DFT results

amorphous In-Zn-O with In:Zn = 1:5, O atom (neighbours Zn at 1.98 Å (which has 4 O), Zn at 2.02 Å (4 O), Zn at 2.02 Å (4 O), In at 2.13 Å (4 O); 4.78 Å from the defect) at an O vacancy holding one H (charge 0; as H on metal; the missing O was bonded to 1 In and 3 Zn; nearest metals Zn at 1.9 Å, Zn at 2.2 Å, Zn at 2.2 Å, In at 2.7 Å and Zn at 3.1 Å) by r2SCAN (remark: not checked against measurements; a learned potential made the glass; it may ionize in a larger cell; this form is never the stable one in HSE06) → isotropic ¹⁷O hyperfine coupling -37.2 MHz, principal ¹⁷O hyperfine value (smallest in size) -27.8 MHz, principal ¹⁷O hyperfine value (middle in size) -28.0 MHz, principal ¹⁷O hyperfine value (largest in size) -55.8 MHz
amorphous form of Ga₂O₃, O atom (neighbours Ga at 1.81 Å (which has 4 O), Ga at 1.87 Å (5 O), Ga at 2.01 Å (5 O); 2.74 Å from the defect) at an O vacancy with one H 2.1 Å away (charge 0; as H on metal; the missing O was bonded to 2 Ga; the metals nearest to the vacant site are Ga at 1.2 Å, Ga at 2.2 Å, Ga at 3.2 Å, Ga at 3.5 Å and Ga at 3.5 Å) by r2SCAN (remark: not checked against measurements; a learned potential made the glass; this form is never the stable one in HSE06) → isotropic ¹⁷O hyperfine coupling -32.3 MHz, principal ¹⁷O hyperfine value (smallest in size) -26.0 MHz, principal ¹⁷O hyperfine value (middle in size) -26.6 MHz, principal ¹⁷O hyperfine value (largest in size) -44.3 MHz
a-InGaZnO₄ model prepared by cooling at 270 K/ps, O atom (neighbours Ga at 1.87 Å (which has 4 O), In at 2.15 Å (4 O), In at 2.21 Å (6 O), In at 2.54 Å (6 O); 3.45 Å from the defect) at an O vacancy holding one H (charge 0; as H on metal; the missing O was bonded to 1 In, 1 Ga and 2 Zn; nearest metals Ga at 1.8 Å, Zn at 1.9 Å, Zn at 2.2 Å, In at 2.4 Å and Zn at 3.4 Å) by HSE06 on r²SCAN geometries (remark: not checked against measurements; a learned potential made the glass; it may ionize in a larger cell; this form is never the stable one in HSE06) → isotropic ¹⁷O hyperfine coupling -66.1 MHz, principal ¹⁷O hyperfine value (smallest in size) -57.6 MHz, principal ¹⁷O hyperfine value (middle in size) -58.1 MHz, principal ¹⁷O hyperfine value (largest in size) -82.6 MHz